Computed values

Q: What does r2SCAN+rVV10 give for Ag5Cu2 in #12?
A: The enthalpy of formation is 0.09 eV/atom.

Task: estimate the optB86b-vdW result for NbRh2Zn in P4/mmm.
Answer: enthalpy of formation -0.43 eV/atom

Q: What does HSE06 hybrid DFT give for BiGeLu in #63?
A: The enthalpy of formation is -0.51 eV/atom.

Task: estimate the PET-OMat-S (machine-learned potential) result for Ta3Sn in Pm-3n.
Answer: enthalpy of formation -0.04 eV/atom

Task: estimate the optB88-vdW result for Mg3Zr2Ru in P4/mmm (remark: doubtful: it includes the strain energy of another functional's geometry).
Answer: enthalpy of formation -0.16 eV/atom

Task: estimate the DFT (PBEsol) result for GaIn2Te3 in #164.
Answer: enthalpy of formation -0.26 eV/atom

Q: What does HSE06 hybrid DFT give for RhTiZn in #15?
A: The enthalpy of formation is -0.67 eV/atom.

Task: estimate the r2SCAN meta-GGA result for BaPdSi3 in #107.
Answer: enthalpy of formation -0.50 eV/atom

Task: estimate the rVV10 result for In3Rh2Sc3 in #189 (remark: doubtful: it includes the strain energy of another functional's geometry).
Answer: enthalpy of formation -0.63 eV/atom

Q: What does PET-OMAD-S (machine-learned potential) give for RuW in #129?
A: The enthalpy of formation is 0.12 eV/atom.

Task: estimate the DFT-LDA result for Al2Cd2Se6Zn in #1 (remark: doubtful: it includes the strain energy of another functional's geometry).
Answer: enthalpy of formation -0.66 eV/atom

Q: What does r2SCAN+SOC give for Ca2AgAl7 in P-4m2 (remark: doubtful: it includes the strain energy of another functional's geometry)?
A: The enthalpy of formation is -0.25 eV/atom.